DFT results

At the r2SCAN+rVV10//rev-vdW-DF2 level, MoF₆ adsorbed on B-precovered Mo(110) with 23.2 B atoms per nm² (surface cell area 1.12 nm²) (remark: the same calculation in rev-vdW-DF2 missed its lab check on clean surfaces; it binds differently on the clean surface) shows an adsorption energy relative to that on the clean surface (positive = destabilized) of 2.94 eV.

At the rev-vdW-DF2 level, atomic H adsorbed on Ru(0001) precovered with 1.3 PhEt per nm² (1.59 nm² cell, PhEt: ethylbenzene) (remark: this method missed its lab check on clean surfaces; the clean surface's cell may differ in width) shows an adsorption energy relative to that on the clean surface (positive = destabilized) of 0.03 eV.

At the RPBE//rev-vdW-DF2 level, NH₂(ads) on Rh(111) with an initial EtCp coverage of 1.9 per nm² (surface cell area 1.57 nm²) (remark: the same calculation in rev-vdW-DF2 missed its lab check on clean surfaces; the clean surface's cell may differ in width) shows an adsorption energy relative to that on the clean surface (positive = destabilized) of 0.29 eV.